Calculated properties

At the HSE06 hybrid DFT level, Fe2Mn2O7 (space group Fd-3m) shows a calculated energy gap of 2.25 eV.
According to r2SCAN+U+rVV10, CaCu3O12Tc4 (space group Im-3) (remark: the magnetic order is undecided) has a net spin moment of 0.00 μB/atom.
At the r2SCAN meta-GGA level, O4RuSi (space group I41md) shows a ΔHf of -1.97 eV/atom.
According to r2SCAN meta-GGA, AlGa2Ho4Si2 (space group C2/m) has a ΔHf of -0.76 eV/atom.
At the derived from the RPA on the spins' coupling (on r2SCAN+U's orbitals) level, BrCoO3Sr2 (space group P21/m) shows a ΔE_RPA = E(FM) − E(lowest antiparallel order) of 210 meV per magnetic atom.
At the r2SCAN meta-GGA level, the (113) surface of Nb2V4InSn (space group P4/mmm) shows a work function φ of 4.29 eV.
At the r2SCAN meta-GGA level, the (107) surface of CdZr2O2 (space group I4/mmm) shows a specific surface energy of 1.20 J/m².
At the r2SCAN+rVV10 level, AlO(CO3) (space group Ama2) shows an atomic volume of 12.1 A^3/atom.
At the r2SCAN meta-GGA level, HfNa3O6Ru (space group R-3c) shows a shear modulus of 34 GPa and an E of 87 GPa.
At the r2SCAN+rVV10 level, Bi4Se5 (space group C2/m) shows a density ρ of 7.65 g cm⁻³, an energy above the lowest-energy combination of other phases of 7 meV atom⁻¹, a cohesive energy of the solid of 3.03 eV/atom and a DOS at EF of 0.02 per eV per atom.
According to r2SCAN+rVV10, CuTiS2 (space group R3m) has an atomic volume of 16.2 A^3/atom.
At the r2SCAN meta-GGA level, Y6Co3Ni (space group Pmn21) shows an atomic volume of 23.1 A^3/atom.
At the r2SCAN meta-GGA level, CoFe2O10V2Zn (space group Pmn21) shows a net spin moment of 0.00 μB/atom.
According to r2SCAN meta-GGA, CFeY2 (space group C2/m) has a ΔHf of -0.07 eV/atom.
According to r2SCAN meta-GGA, AlLa2N5W (space group P1) has a density ρ of 6.69 g cm⁻³, an energy above the lowest-energy combination of other phases of 75 meV atom⁻¹ and a cohesive energy of the solid of 6.20 eV/atom.
At the r2SCAN meta-GGA level, BeFeY (space group Pnma) (no spin) shows a ΔHf of 0.31 eV/atom.
According to r2SCAN+D4, Sb4Po4SeS (space group P2/m) has a density ρ of 7.49 g cm⁻³, an energy above the lowest-energy combination of other phases of 3 meV atom⁻¹ and a DOS at EF of 0.00 per eV per atom.
At the r2SCAN meta-GGA level, a (1 1 0)-oriented Bi2O7Ti2 surface (space group Fd-3m) (remark: perhaps lowered by a distortion) shows a specific surface energy of 0.76 J/m².
At the r2SCAN meta-GGA level, Sc3ZrN (space group P3m1) (remark: the magnetic order is undecided) shows a net spin moment of 0.00 μB/atom.
According to r2SCAN meta-GGA, a (1 1 2)-oriented AgBI4 surface (space group I-4) has a specific surface energy of 0.10 J/m².
According to r2SCAN meta-GGA, CuTi2SbO6 (space group P31m) has a ΔHf of -2.38 eV/atom.
At the r2SCAN+U level, CoF7NiSc (space group Pna21) shows a net spin moment of 0.00 μB/atom.
According to r2SCAN meta-GGA, Co2Cu3Y (space group P6/mmm) has a density ρ of 7.76 g cm⁻³, an energy above the lowest-energy combination of other phases of 19 meV atom⁻¹, a cohesive energy of the solid of 4.35 eV/atom and a DOS at EF of 0.46 per eV per atom.
At the r2SCAN meta-GGA level, Nd2PbPd (space group P21/m) shows an atomic volume of 28.3 A^3/atom.